## 3C-SiC (space group F-43m), C on Si's site next to C on Si's site, 3C polytype, charge +1, spin 1/2, about Cs symmetry, nucleus: C with 1 C at 1.67 Å and 3 Si at 1.92 to 1.93 Å, 2.53 Å from the atom with the most spin
HSE results
principal ¹³C hyperfine value (smallest in size): 40.9 MHz
principal ¹³C hyperfine value (middle in size): 41.0 MHz
principal ¹³C hyperfine value (largest in size): 57.6 MHz
core-polarization part of the isotropic ¹³C hyperfine coupling: -4.88 MHz

## the gas-phase dissociative electron attachment e⁻ + AcOnBu → CH3CH2CH2CH2O⁻ + CH3CO, parent molecule: butyl acetate
CCSD(T)//ωB97X-D3(BJ) results
remark: not checked against measurements
thermochemical threshold energy at 0 K: 2.51 eV

## ordered Ga0.5Al0.5Sb (space group P-4m2), ruthenium at an interstitial site, alloy with an ordered atomic arrangement
G0W0 from r2SCAN + r2SCAN+rVV10 relaxation energies results
remark: a lower state may be missing; spin-orbit coupling matters here, and is left out; less sure for a partly filled d or f shell; a charge may not be stable; not converged with the cell's size; not checked against measurements
transition level above valence band (+2/+1): 0.12 eV

## ZrSi2 (space group Cmcm), argon at an interstitial site, a further low-energy defect structure, host Si dislodged to an off-lattice position by Ar taking its site, 2 Zr and 7 Si around the Ar atom, which lies 0.66 Å from the closest ideal Si site
r²SCAN results
vibrational energy ħω of Ar in the fixed host (lowest of three modes): 22 meV
vibrational energy ħω of Ar in the fixed host (middle of three modes): 23 meV
vibrational energy ħω of Ar in the fixed host (highest of three modes): 43 meV